| crystal | space group | case | functional | remark | result |
|---|---|---|---|---|---|
| Ta(NMe2)5 adsorbed on α-cristobalite SiO2(101) with 4.9 F per nm² | - | coverage 0.61 per nm², intact | rev-vdW-DF2//r²SCAN+rVV10 | not checked against measurements | adsorption energy, negative when adsorption is favourable -0.54 eV |
| β-Si3N4 | P63/m | Al on Si's site next to O on N's site, on the N site with 3 Si neighbours at a mean 1.73 Å, net spin 1 μB at charge -1 and 0 μB at charge -2 | HSE06 hybrid DFT | one charge is never the lowest (negative U); the pair isn't bound at some charges; such values missed their lab check | PL FWHM (0 K, hole capture, initial charge -2) 0.63 eV |
| zinc-blende GaAs | F-43m | O on As's site next to a vacancy of Ga, charge 0, C3v symmetry, local vibrational mode: the only one, 2-fold degenerate | r2SCAN meta-GGA | another spin is lower in r2SCAN | kinetic energy distribution (KED) fraction for the O atom in the defect 0.92; kinetic energy distribution (KED) fraction for one gallium atom 2.00 Å from the defect's oxygen 0.02; squared amplitude of the normalised mass-weighted eigenvector on a Ga atom 2.01 Å from the defect O, larger of 2 such values 0.02; squared amplitude of the normalised mass-weighted eigenvector on a Ga atom 2.01 Å from the defect O, smaller of 2 such values 0.02 |
| amorphous Ga-Zn-O with Ga:Zn = 5:1 | - | Ga atom (bonded to 6 O; 3.50 Å from the defect) at an O vacancy holding one H (charge +1; as H on metal; the missing O was bonded to 3 Ga; nearest metals Ga at 1.7 Å, Ga at 2.3 Å, Ga at 2.5 Å, Ga at 2.9 Å and Ga at 3.3 Å) | LAK on r²SCAN geometries | such values missed their lab check; a learned potential made the glass | ⁷¹Ga quadrupole coupling constant (C_Q) 19.6 MHz |
| bare (111)-oriented gold surface | - | ordered monolayer of the carboxylic acid C12H24O2 (R-COOH → RCOO* + ½ H2, R = undecyl) | BEEF-vdW on rev-vdW-DF2 geometries | this kind of calculation missed its lab check; without the herringbone reconstruction | surface coverage that minimizes the energy per molecule (out of 3.92, 4.58 and 5.49) 4.58 molecules/nm² |
| elementary step *N2H4 → 2 *NH2 on Ir(211) in the presence of 1.8 preadsorbed CH2CHCH2 species per nm² | - | simulation cell of 1.09 nm² in the surface plane | r²SCAN+rVV10//rev-vdW-DF2 | the same calculation in rev-vdW-DF2 missed its lab check on clean surfaces' barriers; any barrier to entering the layer is left out | apparent activation energy relative to the gas-phase reactant -1.45 eV |
| magnesium oxide (MgO) | No. 225 | Zn substitutional on Mg, charge +1, spin 1/2, about D2h symmetry, nucleus: O with 1 Zn at 2.07 Å and 5 Mg at 2.11 to 2.16 Å, 2.9 Å from the atom with the most spin, mean of 2 alike | HSE06 hybrid DFT | - | spin-up minus spin-down p occupation in the atom's PAW sphere 0.114 electrons |
| amorphous In-Ga-O with In:Ga = 1:5 | - | Ga atom (with a share of the trapped electrons; neighbours O at 1.89, 1.89 and 1.91 Å; nearest metal In at 2.58 Å; 3.81 Å from the defect) at an O vacancy holding one H (charge -1; as H on metal; the missing O was bonded to 3 Ga; nearest metals Ga at 1.7 Å, Ga at 1.8 Å, Ga at 2.2 Å, In at 3.2 Å and Ga at 3.4 Å) | r2SCAN meta-GGA | such values missed their lab check; a learned potential made the glass; metals trap two of the electrons, and in HSE06 such forms are almost never as stable as charge +1 | ⁷¹Ga quadrupole coupling constant (C_Q) -19.7 MHz; EFG tensor asymmetry 0.23 |
| transition state for the gas-phase ligand-exchange reaction NbH2F3 + AlH3 → NbH3F2 + AlH2F | - | singlet pathway | ωB97X-D3(BJ) | - | magnitude of the imaginary vibrational frequency 229 cm-1; bond length d_Nb–Al of the additional bond between the two reacting species 2.81 angstrom; Mayer bond order of the extra niobium–aluminum bond connecting the two reactant fragments 0.39; bond length d_H–Al of the additional bond between the two reacting species 1.88 angstrom; Mayer bond order of the extra hydrogen–aluminum bond connecting the two reactant fragments 0.27; net charge of the first reactant fragment from Hirshfeld population analysis 0.01 e |
| Si3N4 on (001) silicon | - | Si atom (bonded to 4 Si at 2.30 to 2.48 Å; 3.5 Å from the defect's centre; 2.6 Å into the Si from the interface) at an N dangling bond (backed by two Si) with added H (charge +2; 0.1 Å into the amorphous Si3N4 from the interface) in a stack | HSE06 ΔSCF | atoms' shifts narrowly missed their lab check; one small model of the interface; includes a wider rearrangement of the stack; the frozen core made Si's shifts 12% too large in test molecules | Si 2p core-level shift (CLS) referenced to the same atom in the defect-free cell 0.86 eV |
| gas-phase ligand exchange Cu(acac)2 + AlI3 → Cu(acac)I + Al(acac)I2 | - | acac: acetylacetonate | ωB97X-D3(BJ) | - | Cu–O bond distance (reacting bond, first reactant) 1.92 angstrom; Cu-O Mayer BO (reacting bond, reactant 1) 1.16; atomic charge of Cu in the first reactant from Hirshfeld population analysis 0.65 e; Al–I interatomic distance for the bond undergoing reaction in the second reactant 2.43 angstrom; Mayer bond order (MBO) of the reactive Al–I bond in the second reactant 1.29; Al Hirshfeld charge (reactant 2) 0.35 e |
| amorphous Al2O3 with 7.2 OH groups/nm² | - | C atom (in a molecule with no bond to the surface; bonded to 3 H and C; one of 4 alike) of intact adsorbed SiH3(NiPr2), areal coverage of 0.90 per square nanometer | r²SCAN ΔSCF on r²SCAN+rVV10 geometries | not checked against measurements; one small patch, and a learned potential made the glass; the surface is metastable, as it has a lower form | BE(C 1s) − BE(C 1s, C bonded to 3 H and C in SiH3(NiPr2) gas) -0.22 eV; initial-state C 1s binding energy shift with respect to C bound to 3 H and another C in gaseous SiH3(NiPr2) 0.45 eV; C 1s final-state shift vs. C with 3 H and one C as nearest neighbors in SiH3(NiPr2) vapor -0.67 eV |
| amorphous Ga-Zn-O with Ga:Zn = 1:5 | - | Zn atom (with a share of the trapped electrons; neighbours O at 1.94, 2.05 and 2.06 Å; nearest metal Zn at 2.52 Å; 2.62 Å from the defect) at interstitial H (charge -1; as a hydroxyl; nearest metals Ga at 2.2 Å, Ga at 2.5 Å, Zn at 2.6 Å, Zn at 2.6 Å and Zn at 2.9 Å) | r2SCAN meta-GGA | not checked against measurements; a learned potential made the glass; it may ionize in a larger cell; metals trap two of the electrons, and in HSE06 such forms are almost never as stable as charge +1; without the cell's charged background, about 0.2 eV higher per unit of positive charge; with the core hole its sign may differ | initial-state ΔBE(Zn 1s) vs. the Zn mean in the defect-free film 0.67 eV; defect-induced initial-state shift in the Zn 1s binding energy of the same atom 0.65 eV |
| monoclinic HfO2 | No. 14 | complex formed by a Ti substitutional on Hf and a Zr substitutional on Hf, charge -1, spin 1/2, about C1 symmetry, nucleus: Zr with 7 O at 2.03 to 2.29 Å, part of the defect, 3.85 Å from the atom with the most spin | DD-PBE0 on HSE06 geometries | not checked against measurements | quadrupole interaction constant eQV_zz/h for zirconium-91 -29.1 MHz |
| diffusion of the interstitial C along the Σ11 (113)[1-10] symmetric tilt grain boundary in fluorite CoSi2 | - | - | r2SCAN meta-GGA | not checked against measurements | migration energy barrier in the [1-10] direction 1.23 eV; migration energy barrier in the [33-2] direction 2.41 eV |
| HfO2:Ti (Pca2₁, Ti on 12.5% of cation sites) | - | (111)-oriented film at -2% epitaxial strain, biaxial, one Hf28Ti4O64 special quasirandom structure, uniform switching in which polar layers become spacers and vice versa | r²SCAN+rVV10 | - | V‡ per cation site 33.11 Å^3; computed band gap E_g (at the transition state) 3.6 eV |
| bare Si(111), with adatoms and rest atoms (2×2) | - | C atom (bonded to 2 C and O) of intact adsorbed acetylacetone (enol), coverage 0.65 per nm² | PBEsol ΔSCF on r²SCAN+rVV10 geometries | the real surface's full reconstruction is left out; at best metastable, as a reacted form is lower; less sure, as electrons probably drifted into a level that the hole pulls down | binding energy E_b of the carbon 1s level with respect to the vacuum level of the surface without adsorbates (calibrated to one measured line) 290.75 eV |
| amorphous InGaZnO4 with a surface OH density of 6.9 nm⁻² | - | reaction O-H* + W(NtBu)2(NMe2)2 → O-W(NtBu)2(NMe2)* + HNMe2 (first ligand exchange), periodic cell with a 1.16 nm² cross section | r²SCAN+rVV10 | crowded by its periodic images; one patch of a glass that a learned potential made; charges from the smooth valence density | Bader charge on the reacting W atom in the transition state 2.49 e; Bader charge on the reacting N atom in the transition state -1.23 e |
| hydroxylated wurtzite ZnO(0001), with 5.6 bridging OH per nm² | - | recoil ejection of Zn from the surface, PKA: Zn with 4 Zn–O bonds to the surface, depth from topmost atom: 2.37 Å, direction: outward normal, cell: 1.08 nm², temperature: 0 K | r²SCAN molecular dynamics | not checked against measurements | estimated outward kinetic energy of the ejected Zn(OH) after a recoil of 12.24 eV 1.94 eV; estimated outward kinetic energy of the ejected Zn(OH) after a recoil of 12.77 eV 2.63 eV; estimated outward kinetic energy of the ejected Zn(OH) after a recoil of 13.9 eV 3.83 eV |
| wurtzite GaN | P63mc | Mn on Ga's site next to Zn on Ga's site, charge 0, spin 3/2, about Cs symmetry, nucleus: Ga with 4 N at 1.94 to 1.98 Å, 3.18 Å from the atom with the most spin, mean of 2 alike | r²SCAN on HSE06 geometries | - | C_Q(⁶⁹Ga) 7.95 MHz; N↑ − N↓ in the atom's Voronoi cell 0.006 electrons |
| bare WC(0001), ending in W | - | ordered monolayer of the carboxylic acid C7H6O2 (R-COOH → RCOO* + ½ H2, R = phenyl), 4.55 × 10¹⁴ molecules/cm², 2 per cell | optB88-vdW on rev-vdW-DF2 geometries | not checked against measurements; noisy by about 0.05 eV | bare-substrate work function 5.10 eV |
| cubic Y2O3 | Ia-3 | Fe on Y's site, charge -2, spin 3/2, on the Y site with 6 O at a mean 2.28 Å, about C1 symmetry, nucleus: O with 3 Y at 2.17 to 2.23 Å, 2.84 Å from the atom with the most spin | DD-PBE0 on HSE06 geometries | - | isotropic ¹⁷O hyperfine constant A_iso -2.09 MHz; A_dip(¹⁷O) (A∥ = A_iso + 2A_dip) -1.25 MHz; nuclear quadrupole coupling constant of ¹⁷O -0.83 MHz; N↑ − N↓ in the atom's Voronoi cell 0.013 electrons |
| 4H-CSi | No. 186 | complex formed by a Be substitutional on Si and a Mg substitutional on Si, 4H polytype, charge -1, spin 1/2, on the hexagonal site of Si and the hexagonal site of Si, about C1 symmetry, nucleus: C with 1 Be at 1.78 Å, 2 Si at 1.86 Å and 1 Mg at 2.19 Å, 3.6 Å from the atom with the most spin | r²SCAN on HSE06 geometries | may be spin-contaminated | N↑ − N↓ in the atom's Voronoi cell 0.201 electrons |
| antiferrodistortive O3SrTi | - | Ru substitutional on Ti, charge +2, spin 1, about C1 symmetry, nucleus: O with 1 Ru at 1.86 Å, 1 Ti at 2.16 Å and 2 Sr at 2.70 to 2.74 Å, 1.86 Å from the atom with the most spin, mean of 2 alike | r²SCAN on HSE06 geometries | some of the distortion may be the host's own; in a test radical the isotropic part was over 25% off the all-electron value | isotropic ¹⁷O hyperfine constant A_iso -6.01 MHz; A_dip(¹⁷O) (A∥ = A_iso + 2A_dip) -10.1 MHz |